Simulation summary

- Rb2Ni(SO4)2·6H2O Tutton salt: DFT (r2SCAN) (remark: the magnetic order is undecided) largest atom-resolved magnetic moment 1.70 μB, magnetization 0.07 T, magnetic energy difference ΔE = E_other − E_FM (lowest-energy other order) 0.0 meV per magnetic atom
- Mn3Si (Pm-3m): DFT (r2SCAN) largest atom-resolved magnetic moment 3.36 μB, magnetization 0.37 T, magnitude of the spin polarization at the Fermi level 4 %, magnetic energy difference ΔE = E_other − E_FM (lowest-energy other order) -118.9 meV per magnetic atom [measured: Mn3Si (DO3, Fm-3m): ordered moment = 0.19 μB (for Mn, A,C site)]
- Ga5Cr3Sr (P4/nmm): DFT (r2SCAN) (remark: the magnetic order is undecided) largest atom-resolved magnetic moment 3.02 μB, magnetization 0.00 T, magnitude of the spin polarization at the Fermi level 0.00 %
- VO2 (I-4): r²SCAN+U largest atom-resolved magnetic moment 1.23 μB, magnetization 0.17 T, magnetic energy difference ΔE = E_other − E_FM (lowest-energy other order) 9.9 meV per magnetic atom
- AgCo3Ru4O12 (Im-3): DFT (r2SCAN) largest atom-resolved magnetic moment 1.81 μB, magnetization 0.00 T, magnitude of the spin polarization at the Fermi level 99 %
- TaWMn4AlSn (R3m): DFT (r2SCAN) largest atom-resolved magnetic moment 3.37 μB, magnetization 1.01 T, magnitude of the spin polarization at the Fermi level 7 %, magnetic energy difference ΔE = E_other − E_FM (lowest-energy other order) 139 meV per magnetic atom
- CoMn3P3 (Cmc21): r²SCAN+rVV10 (remark: the magnetic order is undecided) largest atom-resolved magnetic moment 3.26 μB, magnetization 0.24 T, magnitude of the spin polarization at the Fermi level 1 %, magnetic energy difference ΔE = E_other − E_FM (lowest-energy other order) -43 meV per magnetic atom
- GeV2S7 (P-1): r²SCAN+rVV10 (remark: the magnetic order is undecided) largest atom-resolved magnetic moment 1.25 μB, magnetization 0.13 T, magnitude of the spin polarization at the Fermi level 100 %, magnetic energy difference ΔE = E_other − E_FM (lowest-energy other order) 0.0 meV per magnetic atom
- Mn2Rh12P7 (P-6): DFT (r2SCAN) largest atom-resolved magnetic moment 4.33 μB, magnetization 0.39 T, magnitude of the spin polarization at the Fermi level 31 %, magnetic energy difference ΔE = E_other − E_FM (lowest-energy other order) 7 meV per magnetic atom
- Y3N (P3m1): DFT (r2SCAN) (remark: the magnetic order is undecided) largest atom-resolved magnetic moment 0.39 μB, magnetization 0.00 T, magnitude of the spin polarization at the Fermi level 0.00 %, magnetic energy difference ΔE = E_other − E_FM (lowest-energy other order) -5.2 meV per magnetic atom
- TiFe2BaO6 (C2/m): r²SCAN+U largest atom-resolved magnetic moment 3.88 μB, magnetization 0.00 T, magnetic energy difference ΔE = E_other − E_FM (lowest-energy other order) -115 meV per magnetic atom
- FeN (P42/mmc): DFT (r2SCAN) largest atom-resolved magnetic moment 3.07 μB, magnetization 0.00 T, magnetic energy difference ΔE = E_other − E_FM (lowest-energy other order) -179.5 meV per magnetic atom
- Pb3Y5 (P63/mcm): r²SCAN+rVV10 (remark: the magnetic order is undecided) largest atom-resolved magnetic moment 0.04 μB, magnetization 0.02 T, magnitude of the spin polarization at the Fermi level 0.00 %, magnetic energy difference ΔE = E_other − E_FM (lowest-energy other order) 0.1 meV per magnetic atom
- cubic perovskite TlMnCl3 (Pm-3m): r²SCAN+U+rVV10 largest atom-resolved magnetic moment 4.42 μB, magnetization 0.00 T, magnetic energy difference ΔE = E_other − E_FM (lowest-energy other order) -49 meV per magnetic atom [measured: TlMnCl3 (phase not stated): ordered moment = 4.7 μB (for Mn, 4.2 K, neutron diffraction)]
- GaSc2Fe4MnY8O24 (P21/c): DFT (r2SCAN) largest atom-resolved magnetic moment 3.82 μB, magnetization 0.10 T, magnetic energy difference ΔE = E_other − E_FM (lowest-energy other order) -186 meV per magnetic atom
- Mo3RhO12 (P1): r²SCAN+U largest atom-resolved magnetic moment 0.84 μB, magnetization 0.00 T, magnetic energy difference ΔE = E_other − E_FM (lowest-energy other order) -2 meV per magnetic atom